Computed values

We ran HSE06+D3 on CSe2 (P42/mnm) (at 2 GPa, started as P41212) and found that its enthalpy with the P42/mnm phase taken as zero is -1.47 meV per atom.